When interstitial oxygen near the interface between amorphous Al2O3 and the underlying amorphous InGa3Zn2O8 (2.4 Å into the amorphous Al2O3 from interface 1, bonded to 3 Al + 1 O at charge 0, bonded to 4 Al at charge -2) is calculated with DFT-HSE06 (remark: one site in one model; shallow levels aren't counted), the preferred charge state for a Fermi level at the valence band top of amorphous InGa3Zn2O8 is 0.00 e and the stable defect charge for the Fermi level at the bottom of the conduction band of amorphous InGa3Zn2O8 is -2 e.
We ran DFT-r2SCAN on interstitial oxygen near the interface between amorphous HfO2 and the underlying amorphous InGa3Zn2O8 (0.7 Å into the amorphous HfO2 from interface 1, bonded to 2 O at charge +2, bonded to 2 Hf + 2 Zn at charge -2) (remark: one site in one model; shallow levels aren't counted; includes a wider rearrangement of the stack) and found that its preferred charge state for a Fermi level at the valence band top of amorphous InGa3Zn2O8 is 2 e and its stable defect charge for the Fermi level at the bottom of the conduction band of amorphous InGa3Zn2O8 is -2 e.